According to DFT-PBE, 4H-SiC (remark: doubtful: it includes the strain energy of another functional's geometry) has a ΔE (vs. P3m1 phase) of -0.38 meV per atom.